Calculated properties

We ran PBEsol on monoclinic MoW<sub>2</sub>Al<sub>3</sub>O<sub>12</sub> (space group No. 12) (remark: doubtful: the cell and its end members may not have kept one structure) and found that its enthalpy of mixing ΔH<sub>mix</sub> from the Cmmm end members WAlO<sub>4</sub> and MoAlO<sub>4</sub> is -21.72 meV/atom.